Simulation summary

## a-Al2O3/a-In3GaZn2O8 stack, Al atom (bonded to 3 O at 1.81 to 1.84 Å and 1 Al at 2.77 Å; 1.5 Å from the defect's centre; 2.0 Å into the amorphous Al2O3 from the interface) at an O vacancy (charge 0; 2.1 Å into the amorphous Al2O3 from the interface) in a stack
HSE06 results
remark: one small model of the interface
IAO-derived net atomic charge q(Al) in the ground state: 0.90 e